DFT results

Task: estimate the r2SCAN result for neutral Vac_Lu in LuAP in Imma (40-atom supercell).
Answer: average outward relaxation of the first-neighbor shell around the defect 0.144 Å and maximum atomic displacement in the host lattice 0.165 Å

Q: What does r2SCAN give for a neutral Ca vacancy in Ca2MnPd9 in P4/mmm (24-atom cell)?
A: The average outward relaxation of the first-neighbor shell around the defect is -0.089 Å and the maximum atomic displacement in the host lattice is 0.151 Å.

Task: estimate the r2SCAN result for a neutral Nb vacancy (site 1 of 4) in Nb7Mo in P4/mmm (32-atom cell).
Answer: average outward relaxation of the first-neighbor shell around the defect -0.030 Å and maximum atomic displacement in the host lattice 0.046 Å

Q: What does r2SCAN give for neutral Vac_Sr (18-fold site) in Ga9Sr5 in C2/m (42-atom supercell)?
A: The average outward relaxation of the first-neighbor shell around the defect is -0.019 Å and the maximum atomic displacement in the host lattice is 0.277 Å.

Task: estimate the r2SCAN result for neutral Hf_Ta in HfN4TaZr2 in P-6m2 (32-atom supercell).
Answer: average outward relaxation of the first-neighbor shell around the defect 0.036 Å and maximum atomic displacement in the host lattice 0.036 Å

Q: What does PBEsol give for a neutral Mn vacancy (site 1 of 3) in Mn3Co in I4/mmm (32-atom cell) (remark: doubtful)?
A: The average outward relaxation of the first-neighbor shell around the defect is -0.016 Å and the maximum atomic displacement in the host lattice is 0.046 Å.

Task: estimate the r2SCAN result for neutral Vac_Se in AgSeTeY in Cmm2 (32-atom supercell).
Answer: average outward relaxation of the first-neighbor shell around the defect -0.460 Å and maximum atomic displacement in the host lattice 1.383 Å

Task: estimate the r2SCAN result for neutral Vac_C (site 2 of 3) in C5TaTi5 in P-1 (33-atom supercell).
Answer: average outward relaxation of the first-neighbor shell around the defect 0.083 Å and maximum atomic displacement in the host lattice 0.100 Å

Q: What does r2SCAN give for neutral P_In (site 1 of 3) in ordered In0.875Ga0.125P in Fmm2 (32-atom supercell)?
A: The average outward relaxation of the first-neighbor shell around the defect is -0.120 Å and the maximum atomic displacement in the host lattice is 0.190 Å.

Q: What does r2SCAN give for neutral Ni_Si (9-fold site) in MoNi2Si3 in Pmc21 (24-atom supercell)?
A: The average outward relaxation of the first-neighbor shell around the defect is 0.003 Å and the maximum atomic displacement in the host lattice is 0.291 Å.

Q: What does r2SCAN give for neutral Vac_Fe in AuFe2Hf5 in I4/mcm (32-atom supercell)?
A: The average outward relaxation of the first-neighbor shell around the defect is 0.052 Å and the maximum atomic displacement in the host lattice is 0.116 Å.

Task: estimate the r2SCAN result for neutral Vac_S (site 3 of 3) in ordered Mg0.25Zn0.75S0.75Te0.25 in Pm (32-atom supercell).
Answer: average outward relaxation of the first-neighbor shell around the defect -0.267 Å and maximum atomic displacement in the host lattice 0.807 Å

Q: What does r2SCAN give for neutral Te_Hg (next to 4 S) in ordered Cd0.6Hg0.4S0.8Te0.2 in Imm2 (30-atom supercell)?
A: The average outward relaxation of the first-neighbor shell around the defect is 0.170 Å and the maximum atomic displacement in the host lattice is 0.370 Å.

Task: estimate the r2SCAN result for a neutral As vacancy (site 3 of 3) in La2Co3PtAs4 in P-4m2 (30-atom cell).
Answer: average outward relaxation of the first-neighbor shell around the defect -0.151 Å and maximum atomic displacement in the host lattice 0.314 Å

Task: estimate the r2SCAN result for neutral Vac_Pt (next to 2 Al and 10 Pt) in AlPt5 in P-62m (36-atom supercell).
Answer: average outward relaxation of the first-neighbor shell around the defect -0.058 Å and maximum atomic displacement in the host lattice 0.073 Å

Q: What does r2SCAN give for neutral Sb_In in Au2InSb in P-6m2 (32-atom supercell)?
A: The average outward relaxation of the first-neighbor shell around the defect is 0.021 Å and the maximum atomic displacement in the host lattice is 0.032 Å.

Task: estimate the r2SCAN result for a neutral Cl vacancy (site 1 of 2) in LiAgPb2Cl6 in R3 (40-atom cell).
Answer: average outward relaxation of the first-neighbor shell around the defect -0.194 Å and maximum atomic displacement in the host lattice 1.006 Å

Task: estimate the r2SCAN result for neutral Cl_Br in Br2Cl4Tl2W in C2/m (36-atom supercell).
Answer: average outward relaxation of the first-neighbor shell around the defect -0.037 Å and maximum atomic displacement in the host lattice 0.064 Å

Task: estimate the r2SCAN result for a neutral H vacancy (next to 1 O) in K2H6CoP2O8 in C2/m (38-atom cell).
Answer: average outward relaxation of the first-neighbor shell around the defect 0.200 Å and maximum atomic displacement in the host lattice 0.781 Å

Q: What does PBEsol give for neutral Vac_Ir (next to 8 Co and 4 Rh) in Co4Ir2NiRh in P4/mmm (32-atom supercell)?
A: The average outward relaxation of the first-neighbor shell around the defect is -0.036 Å and the maximum atomic displacement in the host lattice is 0.067 Å.

Task: estimate the r2SCAN result for neutral Se_Te in ordered Hg0.5Zn0.5Se0.75Te0.25 in P-4m2 (32-atom supercell).
Answer: average outward relaxation of the first-neighbor shell around the defect -0.112 Å and maximum atomic displacement in the host lattice 0.117 Å

Q: What does r2SCAN give for a neutral Ga vacancy in Ba2PtGa in R3m (28-atom cell)?
A: The average outward relaxation of the first-neighbor shell around the defect is 0.312 Å and the maximum atomic displacement in the host lattice is 0.313 Å.

Q: What does r2SCAN give for neutral Ca_Sr (site 1 of 2) in Ca4Sr3Zn in P4/mmm (32-atom supercell)?
A: The average outward relaxation of the first-neighbor shell around the defect is -0.038 Å and the maximum atomic displacement in the host lattice is 0.058 Å.

Task: estimate the r2SCAN result for neutral Vac_Ga (site 5 of 5) in Al2Ga5P7 in R3m (42-atom supercell).
Answer: average outward relaxation of the first-neighbor shell around the defect -0.127 Å and maximum atomic displacement in the host lattice 0.136 Å

Task: estimate the r2SCAN result for a neutral Ru-on-Si antisite (next to 6 Ru and 3 Zr) in ZrRuSi in Cc (36-atom cell).
Answer: average outward relaxation of the first-neighbor shell around the defect 0.029 Å and maximum atomic displacement in the host lattice 0.392 Å

Task: estimate the r2SCAN result for neutral Vac_Ag (site 1 of 4) in Ag9Al2Sn in P4/mmm (24-atom supercell).
Answer: average outward relaxation of the first-neighbor shell around the defect -0.025 Å and maximum atomic displacement in the host lattice 0.041 Å

Q: What does r2SCAN give for neutral Vac_Si in ordered Si0.5Sn0.5 in Fmmm (32-atom supercell)?
A: The average outward relaxation of the first-neighbor shell around the defect is -0.464 Å and the maximum atomic displacement in the host lattice is 1.965 Å.

Q: What does r2SCAN give for a neutral Au-on-Sn antisite (site 3 of 3) in AuCu6Sn5 in P-6m2 (36-atom cell)?
A: The average outward relaxation of the first-neighbor shell around the defect is -0.090 Å and the maximum atomic displacement in the host lattice is 0.276 Å.

Q: What does r2SCAN give for neutral Va_Sc (site 2 of 2) in O6Sc2TiV in R3 (40-atom supercell) (remark: not the ground state)?
A: The average outward relaxation of the first-neighbor shell around the defect is 0.178 Å and the maximum atomic displacement in the host lattice is 0.249 Å.

Task: estimate the r2SCAN result for neutral Vac_La in Ge5La in Immm (24-atom supercell).
Answer: average outward relaxation of the first-neighbor shell around the defect -0.055 Å and maximum atomic displacement in the host lattice 0.288 Å

Q: What does r2SCAN give for neutral Vac_Mg (next to 4 Ga and 5 Mg) in BaGa2Mg3 in P-1 (36-atom supercell)?
A: The average outward relaxation of the first-neighbor shell around the defect is -0.016 Å and the maximum atomic displacement in the host lattice is 0.275 Å.

Q: What does r2SCAN give for neutral Vac_Ir (4-fold site) in In2Ir2Sr in P4/nmm (30-atom supercell)?
A: The average outward relaxation of the first-neighbor shell around the defect is -0.142 Å and the maximum atomic displacement in the host lattice is 0.193 Å.